DFT results

1. pristine Mo(110), MoCl5 adsorbed on a full inhibitor layer of butanethiol (bound by BuSH → C4H9S* + ½ H2; 5.9 per nm²), less one molecule per cell,, in-plane cell area 1.54 nm², pressure of the gas 10 Pa: transition-state theory on r2SCAN+rVV10 (remark: not checked against measurements; it binds more strongly between the inhibitors; the adsorbed precursor is ionized, so this holds only at about one per cell; with estimated vibrations) log10 of the equilibrium fractional coverage by the intact molecule, ignoring reactions (400 °C) 0.0
2. HCO + OH⁺ product channel in the gas-phase dissociation of HCOOH⁺, parent molecule: formic acid: ωB97M-V//ωB97X-D3(BJ) (remark: not checked against measurements) dissociation energy at 0 K 6.48 eV
3. wurtzite ZnO, N interstitial defect, minimum-energy configuration at every charge state: HSE (remark: not checked against measurements) lowest principal value of the elastic dipole (positive if it expands the crystal) (charge 0) 9.8 eV, middle principal value of the elastic dipole (positive if it expands the crystal) (charge 0) 10.0 eV, highest principal value of the elastic dipole (positive if it expands the crystal) (charge 0) 13.1 eV
4. gaseous MnI, name: manganese monoiodide: binary-encounter-Bethe (BEB) theory on Hartree-Fock orbitals with an ωB97M-V threshold (remark: not checked against measurements; Hartree-Fock's electronic state may differ from DFT's) electron-impact ionization rate coefficient (Maxwellian electrons, kT = 2 eV) 1e-15 m³/s, electron-impact ionization rate coefficient (Maxwellian electrons, kT = 3 eV) 5.7e-15 m³/s, electron-impact ionization rate coefficient (Maxwellian electrons, kT = 5 eV) 2.6e-14 m³/s, electron-impact ionization rate coefficient (Maxwellian electrons, kT = 10 eV) 9.8e-14 m³/s